Task: estimate the PET-OMat-S (machine-learned potential) result for a B_N center (site 2 of 2) in TaNbN [P31m, trigonal] (1 out of 9).
Answer: substitution energy E_sub 1.83 eV

Task: estimate the PBE result for Ca6N2SbAs [Fm-3m, cubic].
Answer: unit-cell parameter a 9.633 angstrom

Task: estimate the r2SCAN result for Ge substituting for Al in Sc4InAl2GaN8 [P2/m] (1 in 4).
Answer: computed gap between the highest occupied and lowest unoccupied levels 0.000 eV

Task: estimate the r2SCAN result for a (11-20)-cut slab of GaAlN2 (thickness of about 8 Å, with substitution of the outermost Ga by B).
Answer: CBM depth below vacuum 2.97 eV

Q: What does PBEsol give for a (11-20)-oriented surface of Cs2FI [R-3m, rhombohedral] (4.8 Å thick film)?
A: The γ_surf is 0.11 J m⁻².

Q: What does PET-OMat-S (machine-learned potential) give for the (0001) surface of C40 VSi2 [P6422] (6.3 Å film)?
A: The γ_surf is 1.99 J m⁻².

Task: estimate the r2SCAN result for a (001)-oriented surface of Mo2CoS4 [C2/m, monoclinic] (10.8 Å thick film).
Answer: γ_surf 2.09 J m⁻²

Q: What does PBEsol give for a Br_Se center (site 1 of 2) in InGa3Se2S2 [P3m1, trigonal] (dopant: Br, 12.5%) (remark: doubtful: the moment doesn't fit the electron count, so bands are partly filled on this k-mesh)?
A: The total magnetization of the cell is 0.556 Bohr magnetons and the largest local magnetic moment (spin contribution) is 0.048 Bohr magnetons.